CoAl$_{4}$ in I4/mmm, No. 139, neutral interstitial carbon, 25-atom cell, Co-rich by r2SCAN => formation energy 0.93 eV
CuAsSe$_{2}$ in Pnma, No. 62, manganese-on-copper substitution, 25% Mn by r2SCAN+rVV10 (remark: doubtful: the moment doesn't fit the electron count, so bands are partly filled on this k-mesh) => net spin moment of the cell 4.571 μB, largest spin moment on one atom 4.307 μB
CsCu$_{4}$Se$_{3}$ in P4/mmm, No. 123 by SOGGA => density of states within about 0.4 eV of the Fermi level 0.477 states/eV per atom
YAgIn$_{5}$ in P4/mmm, No. 123 by PBEsol => density of states within about 0.4 eV of the Fermi level 0.424 states/eV per atom
In$_{3}$Ga$_{2}$AsSb$_{4}$(100) surface in Imm2, No. 44, 4.4 Å film by AM05 (remark: doubtful: it includes the strain energy of another functional's geometry) => surface energy 0.38 J/m²
HfZrMoZn in P4mm, (110) surface, 4.8 Å film by r2SCAN-L => work function 4.09 eV
TaNbMoP$_{3}$ in P3m1, No. 156, hafnium-on-tantalum substitution, 1 in 4 by r2SCAN => density of states within about 0.4 eV of the Fermi level 0.330 states/eV per atom
WMoSSe$_{3}$ in Pmc2$_{1}$, No. 26, freestanding sheet, 3 layers by r2SCAN => calculated smallest direct gap 1.216 eV
Ca3Pd2In3Ge in P31m, neutral In-on-Ca antisite, 27-atom cell by r2SCAN => density of states within about 0.4 eV of the Fermi level 0.363 states/eV per atom
KRbReBr$_{6}$ in F-43m, No. 216 by r2SCAN (remark: not the ground state) => volume 32.2 Å³ per atom
Ba$_{3}$Hf$_{2}$MnO$_{9}$ in P-3m1, No. 164, neutral hafnium vacancy, 30-atom cell by PBEsol => mean outward shift of the defect site's first shell of neighbours 0.144 Å, largest shift of a host atom 0.224 Å
Mg$_{2}$Au$_{3}$AgHg$_{3}$ in Cm, No. 8 by r2SCAN => formation energy -0.20 eV per atom
AgHgSI in P212121, (010) surface, 7.6 Å film by PBEsol => ionization potential 5.78 eV
Ti$_{2}$Se(100) surface in C2/m, No. 12, 6.9 Å film by LDA => work function 4.24 eV
stannite-type Cu$_{2}$HgSiTe$_{4}$, zinc-on-silicon substitution, 1 in 4 by TM (remark: doubtful: it includes the strain energy of another functional's geometry) => substitution energy -0.04 eV
Ga$_{6}$AlP$_{5}$As$_{2}$ in Cm, No. 8, neutral arsenic vacancy (site 2 of 2), 42-atom cell by r2SCAN => net spin moment of the cell 1 μB, largest spin moment on one atom 0.183 μB
Au$_{2}$SiTe$_{4}$(101) surface in I-42m, No. 121, 15.6 Å film by r2SCAN => work function 5.11 eV
CuSiO$_{3}$ (copper(II) metasilicate) in Pmma, No. 51, selenium-on-oxygen substitution (2-fold site), 1 in 18 by rVV10 (remark: not the ground state) => substitution energy 4.15 eV
Ba$_{2}$Mg$_{4}$AgAuSi$_{2}$ in Amm2, No. 38 by HSE06 => density of states within about 0.4 eV of the Fermi level 0.355 states/eV per atom
Ti$_{3}$Ir in Fm-3m, No. 225 by PET-OMAD-S (machine-learned potential) => longitudinal speed of sound in a polycrystal 4.793 km/s, transverse speed of sound in a polycrystal 2.032 km/s, elastic Debye temperature 277.3 K [observed: Ti3Ir (A15, Pm-3n): Debye temperature 238 K]
Ta$_{2}$NbVN$_{4}$ in P-6m2, No. 187, manganese-on-vanadium substitution, 1 in 4 by WC (remark: doubtful: the moment doesn't fit the electron count, so bands are partly filled on this k-mesh) => net spin moment of the cell 1.875 μB, largest spin moment on one atom 2.962 μB
Mg$_{3}$La$_{4}$Zn in P4/mmm, No. 123, neutral lanthanum vacancy (8-fold site), 32-atom cell, from the pure elements by r2SCAN => formation energy 1.79 eV
MgHf$_{2}$Ir$_{3}$(101) surface in P4/mmm, No. 123, 9.0 Å film by mBEEF => density of states within about 0.2 eV of the Fermi level 0.487 states/eV per atom
MoVTe4 in Cm by HSE06+D3(BJ) => calculated band gap 0.00 eV
Ag$_{4}$Au$_{4}$Sn in Imm2, No. 44 by SevenNet-l3i5 (machine-learned potential) => formation energy -0.05 eV per atom
Ba$_{6}$FeCoC$_{8}$ in P-1, No. 2 by PBEsol => calculated band gap 0.00 eV
CuAu-ordered copper indium disulfide, iridium-on-indium substitution, 1 in 8 by PBEsol (remark: doubtful: the moment doesn't fit the electron count, so bands are partly filled on this k-mesh) => net spin moment of the cell 0.591 μB, largest spin moment on one atom 0.210 μB
B8 aluminium arsenide, zinc-on-aluminum substitution, 1 in 18 by HSE06 => density of states within about 0.4 eV of the Fermi level 0.206 states/eV per atom
Cd5STe4 in R3m by PBEsol => calculated band gap 0.26 eV
fcc nickel(111) surface, 6.0 Å film by LDA (remark: doubtful: it includes the strain energy of another functional's geometry) => surface energy 2.54 J/m² [observed: Ni (Fm-3m): mean surface energy 1.9 J/m² (at high temperature, weighted wire creep)]
NpSeO$_{5}$ in P2$_{1}$/m, No. 11, freestanding sheet, 2 layers by HSE06+D3(BJ) (remark: doubtful: the result may owe much to the strain of another method's geometry) => electron affinity 4.63 eV
TlHgInCl$_{6}$ in P312, No. 149 by PBEsol+SOC => calculated widest gap near the Fermi level 2.418 eV, calculated gap between filled and empty levels 2.418 eV